First-principles data

Compound & Space group & System & Method & Remark & Result \\
\hline
ScSiSe3 & R-3 & interstitial H, in the growth that favours it most & r2SCAN+rVV10 with HSE06 band edges & - & E$_{form}$ at the VBM (q = +1) 0.36 eV; E$_{form}$ at the VBM (q = 0) 1.96 eV; E$_{form}$ at the VBM (q = -1) 2.88 eV \\
Sr$_{3}$CoIrO$_{6}$ & R$\bar{3}$c & - & r2SCAN & - & net magnetization 0.32 T \\
bixbyite Sc$_{2}$O$_{3}$ & - & complex formed by N incorporated on the O sublattice and Zr incorporated on the Sc sublattice & r2SCAN & - & lowest energy found at a separation of 3.68 Å relative to the nearest-neighbor pair (charge state 0) 0.37 eV; lowest energy found at a separation of 3.9 Å relative to the nearest-neighbor pair (charge state 0) 0.38 eV; lowest energy found at a separation of 4.16 Å relative to the nearest-neighbor pair (charge state 0) 0.39 eV; lowest energy found at a separation of 4.17 Å relative to the nearest-neighbor pair (charge state 0) 0.40 eV; lowest energy found at a separation of 4.18 Å relative to the nearest-neighbor pair (charge state 0) 0.39 eV; lowest energy found at a separation of 4.2 Å relative to the nearest-neighbor pair (charge state 0) 0.39 eV \\
MgCd2S3 & Imm2 & Cd on S's site, site 2b at 0 0.5 0.27 & DD-RSH-CAM & - & transition level ε(4+/3+) measured from the VBM 0.79 eV; transition level ε(4+/3+) measured down from the CBM 2.72 eV; transition level ε(3+/2+) measured from the VBM 0.84 eV; transition level ε(3+/2+) measured down from the CBM 2.67 eV \\
(10$\bar{1}$1)-oriented La$_{5}$Bi$_{3}$ surface & P6$_{3}$/mcm & half a plane of La termination above Bi & r2SCAN+rVV10 & - & isotropic part of the surface stress tensor (positive for tension) 0.8 N/m \\
BaAgTeF & P4/nmm & F on Te's site & HSE06 & further charges may be stable & transition level ε(+/−) measured from the VBM 0.97 eV; transition level ε(+/−) measured down from the CBM 1.55 eV \\
ScInSe$_{2}$ & R3m & Se antisite on the In site, in the growth regime where the defect forms most readily & r2SCAN+rVV10 with HSE06 band edges & - & formation energy for E$_{F}$ in the middle of the band gap 1.45 eV \\
Cs3LiTi7O16 & P1 & Ce on Li's site & r2SCAN with HSE06 band edges & further charges may be stable & emission linewidth at room temperature for hole capture by the +2 charge state 0.59 eV \\
Bi$_{3}$O$_{2}$S$_{3}$ & I4/mmm & H at an interstitial site & DD-RSH-CAM & - & transition level ε(+/0) measured from the VBM 0.77 eV; transition level ε(+/0) measured down from the CBM 0.00 eV \\
monoclinic ZrO$_{2}$ & - & complex formed by Ta incorporated on the Zr sublattice and a Zr-site vacancy & HSE06 & the host may rearrange around Ta_Zr–v_Zr(+1); the host may rearrange around v_Zr(0); v_Zr can rearrange into a lower defect & E$_{bind}$ for Fermi level at the host's own trapped hole's level (> 0 is attractive) 0.22 eV \\
AgSiTeO6 & C2/c & (010) surface, ending in Si over 2 O and 2 O & r2SCAN & - & E$_{surf}$ 1.1 J/m² \\
ordered Ga$_{0.5}$Al$_{0.5}$Sb & P$\bar{4}$m2 & Si incorporated on the Al sublattice & DD-RSH-CAM & - & transition level ε(+/0) measured from the VBM 1.15 eV; transition level ε(+/0) measured down from the CBM 0.01 eV \\
half-Heusler ScPtSb & F-43m & Ge on Sb's site & r2SCAN with HSE06 band edges & - & transition level ε(0/−) measured from the VBM 0.02 eV; transition level ε(0/−) measured down from the CBM 0.92 eV \\
GaAlN2 & Pmc21 & O on N's site, site 2b at 0.5 0.34 0.87 & r2SCAN with HSE06 band edges & further charges may be stable & number of unpaired electrons (q = +1) 0.00; number of unpaired electrons (q = 0) 1 \\
(110)-oriented AgCoPtO$_{4}$ surface & Imma & half a plane of Ag termination above O, from the bulk band edges & HSE06 & - & CBM depth below vacuum 3.6 eV \\
B$_{x}$Ir$_{1-x}$As (x = 0.967) & F$\bar{4}$3m & random alloy & HSE06 & - & calculated bandgap energy 0.8 eV \\
RbInGe$_{2}$Br$_{8}$ & P$\bar{1}$ & - & r2SCAN+rVV10 & - & overall nucleus-to-nucleus thickness of the 2D sheet 5.88 Å; bulk interlayer spacing 6.69 Å; minimum interlayer atom–atom distance 3.46 Å \\
CaLaCuSe2S & Cmcm & (010) surface, ending in Ca over 2 Se & r2SCAN & - & energy of occupied surface states above the valence band maximum 0.20 eV; isotropic part of the surface stress tensor (positive for tension) -0.9 N/m \\
Zn2PN3 & Cmc21 & (110) surface, ending in half a plane of Zn over N, from the bulk band edges & r2SCAN & - & CBM depth below vacuum 2.8 eV \\
bixbyite In2O3 & Ia-3 & Mg on In's site next to a vacancy of In & HSE06 & - & spin magnetic moment in the 0 charge state 2 μ_B; spin magnetic moment in the -1 charge state 1 μ_B; spin magnetic moment in the -3 charge state 1 μ_B \\
ordered Sr$_{0.5}$Ca$_{1.5}$Ge & Pmc2$_{1}$ & La incorporated on the Sr sublattice & HSE06 & - & transition level ε(+/0) measured from the VBM 0.82 eV; transition level ε(+/0) measured down from the CBM 0.00 eV \\
ordered InAs$_{0.25}$P$_{0.75}$ & P$\bar{4}$3m & In-site vacancy & HSE06 & - & transition level ε(3+/+) measured from the VBM 0.31 eV; transition level ε(3+/+) measured down from the CBM 0.84 eV \\
(20$\bar{1}$)-oriented Ge$_{2}$AsTe$_{4}$ surface & C2/m & Te termination above Ge & r2SCAN+rVV10 & - & work function Φ 4.8 eV \\
TiSnO$_{4}$ & I4$_{1}$md & Al incorporated on the Ti sublattice & HSE06 & further charges may be stable & transition level ε(0/−) measured from the VBM 0.41 eV; transition level ε(0/−) measured down from the CBM 3.02 eV \\